Task: estimate the r²SCAN+rVV10 result for a Mo monomer at a close-packed step on Ag(100) (remark: the adatom is metastable, as it's lower once it enters or rearranges the surface).
Answer: adatom energy at the step bottom relative to the terrace -0.449 eV

Q: What does G0W0@ωB97X-D3(BJ)//ωB97X-D3(BJ) give for gaseous [NbCl5]2 (name: niobium pentachloride dimer) (remark: not checked against measurements)?
A: The negative of the energy of occupied level 13 relative to vacuum, counted from the highest, degenerate levels grouped is 14.9 eV, the negative of the energy of occupied level 14 relative to vacuum, counted from the highest, degenerate levels grouped is 15.0 eV, the negative of the energy of occupied level 15 relative to vacuum, counted from the highest, degenerate levels grouped is 24.8 eV, the negative of the energy of occupied level 16 relative to vacuum, counted from the highest, degenerate levels grouped is 25.4 eV and the negative of the energy of occupied level 17 relative to vacuum, counted from the highest, degenerate levels grouped is 26.0 eV.

Q: What does PBEsol (partly with r²SCAN force constants) + T-matrix and Boltzmann transport give for a Ti dopant on a Ga site in cubic GaAs (-1 charge state with 2 unpaired e⁻, excluding scattering by free carriers) (remark: the same calculation in r2SCAN missed its lab check on dopants that give free carriers; the defect's scattering is probably a little low; leaves out scattering by the defect's spin or reorientation; from a small supercell, whose images affect the defect strongly; the force constants are rough; sensitive to a small gap between the defect's levels)?
A: The lattice contribution to the thermal conductivity at 300 K with 1 × 10¹⁷ defects per cm³ is 35.9 W/m·K, the phonon thermal conductivity at 300 K and a defect density of 1 × 10¹⁸ cm⁻³ is 35.5 W/m·K, the kL (300 K, defect conc. 1e19 cm⁻³) is 32.3 W/m·K, the phonon thermal conductivity at 300 K and a defect density of 1 × 10²⁰ cm⁻³ is 22.2 W/m·K and the lattice thermal conductivity at 300 K for a defect concentration of 1 × 10²¹ cm⁻³ is 10.6 W/m·K.

Q: What does GGA-PBEsol give for the band of the O-H stretch of OH bonded to Si and Zr (one mode per cell) at the reacting site before the step Zr-O-H* + HfCl4 → Zr-O-HfCl3* + HCl (earlier: ZrCl4 binds at O-H and loses Cl as HCl, then H2O replaces the grafted group's Cl with OH, releasing HCl (three times)) on α-cristobalite SiO2(101) with 4.9 single silanols per nm² (1.6 nm² cell) (remark: not checked against measurements)?
A: The IR intensity per cell with the field normal to the surface is 23 km/mol.

Task: estimate the HSE06//r²SCAN+rVV10 result for the reaction HCl(g) → HCl(surface, split or whole) on AlN(0001), with NH2 on three in four of the top Al atoms and NH3 on the rest, after adsorbing 4.0 HCl per nm² (1.00 nm² cell) (remark: not checked against measurements; the polar slab has an unscreened field).
Answer: mean differential reaction energy over the range from zero to this coverage -1.16 eV and mean differential reaction energy over the coverage step from 2.0 per nm² to this coverage -0.94 eV

Task: estimate the DLPNO-CCSD(T)/CBS//B3LYP-D4 plus ωB97M-V/SMD solvation result for wet-chemical oxidation of the Si-Si bond in the silicon model cluster SiH3-SiH3 by aqueous HO2⁻ (4 extra explicit H2O, [etchant] = 1 M, multistep oxidation, not the lowest path found) (remark: this method missed its lab check).
Answer: effective activation Gibbs energy at 25 °C (maximum rise above the lowest preceding minimum, reactants included) 49.8 kJ/mol

Q: What does HSE give for Ta migration by the interstitial mechanism in HfSiO4 (space group I41/amd) (path: the lowest for long-range travel along one line, charge +2) (remark: not checked against measurements)?
A: The E_mig is 0.29 eV.

Q: What does HSE06 on r²SCAN geometries give for an H on metal at an O vacancy holding two H (charge 0) in amorphous InGaZnO4 of low density (4.75 g/cm³) (remark: such values missed their lab check, which had only other elements; a learned potential made the glass; some sites include a lasting rearrangement of the glass)?
A: The mean magnitude of the ²H quadrupolar coupling constant C_Q over 20 sites is 0.063 MHz, the ²H quadrupole coupling e²qQ/h (C_Q), smallest magnitude among 20 sites is 0.031 MHz, the largest absolute ²H quadrupole coupling constant C_Q among 20 sites is 0.097 MHz, the 1σ spread in the magnitude of C_Q(²H) across 20 sites is 0.018 MHz, the magnitude of the ²H quadrupole coupling constant C_Q (e²qQ/h), mean of 5 sites bonded to 1 Ga and 1 Zn is 0.076 MHz and the size of the quadrupole coupling C_Q of ²H, mean over the 3 sites where it's bonded to 2 In is 0.053 MHz.

Q: What does optB88-vdW//rev-vdW-DF2 give for an adlayer of CH3 on the Al-terminated (110) surface of D0₂₃-type ZrAl3 (cell cross-section 1.47 nm^2) (remark: not checked against measurements; the surface itself rearranges; at best metastable in rev-vdW-DF2; may be far too high, as forms that rebuild the surface were set aside)?
A: The average binding energy per adsorbate at 12.2 per nm², with negative meaning bound is -1.55 eV.

Q: What does r²SCAN give for a B antisite on the N site in c-BN (spin-polarized, total moment 1 μB at charge state +1 and 2 μB at charge state 0) (remark: the spin is unsure; such values missed their lab check)?
A: The emission FWHM at 0 K for electron capture in charge state +1 is 0.85 eV.

Task: estimate the r²SCAN ΔSCF on HSE06 geometries result for an N atom (bonded to 3 Si at 1.66 to 1.84 Å; 2.8 Å from the defect's centre; 0.9 Å into the amorphous Si3N4 from the interface) at an O vacancy (charge -2; 0.4 Å into the amorphous SiO2 from the interface) in a stack of SiO2/Si3N4 interface (remark: atoms' shifts narrowly missed their lab check; one small model of the interface; the carrier is trapped on other atoms nearby).
Answer: N 1s binding energy shift with respect to the same atom without the defect -2.68 eV

Task: estimate the r²SCAN result for an O atom (bonded to 1 In and 3 Zn; 3.47 Å from the defect) at interstitial H (charge -1; as a hydroxyl; nearest metals Zn at 2.4 Å, Zn at 2.4 Å, In at 2.6 Å, In at 2.7 Å and Zn at 2.7 Å) in amorphous InZnO_x (In/Zn = 1/2) (remark: not checked against measurements; a learned potential made the glass; it may ionize in a larger cell; metals trap two of the electrons, and in HSE06 such forms are almost never as stable as charge +1; includes a lasting rearrangement of the glass; without the cell's charged background, about 0.2 eV higher per unit of positive charge; with the core hole its sign may differ).
Answer: O 1s binding energy shift without final-state effects, relative to the O average in the defect-free film -0.17 eV and O 1s BE shift (initial state only, same atom, defective minus pristine) -0.12 eV

Q: What does PBEsol with a finer k-mesh on r²SCAN+rVV10 geometries give for a zero-bias MIM junction of FE ZrO2(111) (Pca2_1) with Ru(0001) on both sides (6 cation planes thick, hcp Ru strained to fit the film, abrupt single-domain model, polarization counted from cubic fluorite, with 1/2 O added for each outermost cation at its top interface, polarized toward the top interface) (remark: the same calculation in HSE06 missed its lab check)?
A: The electron barrier height for polarization directed away from the interface is 1.43 eV, the Φn (P pointing toward the interface) is 1.90 eV, the EF − EV at the interface that the polarisation points away from is 2.40 eV and the EF − EV at the interface that the polarisation points towards is 1.94 eV.

Q: What does ωB97M-V//ωB97X-D3(BJ) give for the gas-phase dissociation AlMe(NMe2)⁺ → AlMe + NMe2⁺ (rearranged) (remark: not checked against measurements)?
A: The 0 K dissociation energy is 1.86 eV.

Task: estimate the HSE06 on r²SCAN geometries result for an In atom (bonded to 5 O; 3.74 Å from the defect) at an O vacancy (charge 0; the missing O was bonded to 3 In and 1 Zn; nearest metals In at 1.6 Å, Zn at 1.8 Å, In at 2.0 Å, In at 2.9 Å and In at 3.7 Å) in amorphous InZnO_x (In/Zn = 2/1) (remark: such values missed their lab check, which had only other elements; a learned potential made the glass; includes a lasting rearrangement of the glass; the sign means little, as η is near 1).
Answer: C_Q (e²qQ/h) of ¹¹⁵In -214 MHz

Task: estimate the B3LYP-D4/C-PCM result for the first intermediate in the aqueous oxidation of the Si-Ge bond of Si(GeH3)(OH)F-GeH3 (a cluster model of SiGe) by HO2⁻ (3 further explicit waters, etchant at 1 mol/L, multistep oxidation; at this point: adduct).
Answer: internuclear distance of the scissile Si–Ge bond to the leaving group 2.418 Å